Computed values

Calculations on Rh7Ge in #25 with MACE-MPA-0 (machine-learned potential) yield an average volume per atom of 14.1 Å3/atom. Calculations on MgPb3S4 in #12 (+2% (001) biaxial strain) with r²SCAN yield an average volume per atom of 25.1 Å3/atom. Calculations on Zr3Co4Ge4 in Immm with PBEsol yield an average volume per atom of 14.6 Å3/atom. With rSCAN, we obtain for Pb4HgS3Se2 in #139 an average volume per atom of 26.9 Å3/atom. Calculations on LuMnOTe2 in C2/m with PBEsol yield an average volume per atom of 20.4 Å3/atom. Calculations on MnNiGe in P63/mmc (spins parallel) with WC yield an average volume per atom of 12.2 Å3/atom. Calculations on Cs2NaLi2Br5 in #1 with PBEsol yield an average volume per atom of 32.5 Å3/atom. Calculations on Mg3Hg5S8 in #160 (at a pressure of 1 GPa) with PET-OMAD-S (machine-learned potential) yield an average volume per atom of 23.8 Å3/atom.